DFT results

tetragonal PdZn4 in I4/m, (121) surface plane by DFT-r2SCAN => work function Φ 4.65 eV
hexagonal HfZr3 in P-6m2 by DFT-r2SCAN => formation energy from the elements 0.03 eV atom⁻¹
orthorhombic Pr3Pd4Ge4 in Immm, (001) surface plane by DFT-r2SCAN => surface formation energy 1.13 J/m²
Co7Pt6 in R-3m by DFT-r2SCAN => cell volume per atom 13.1 Å³ per atom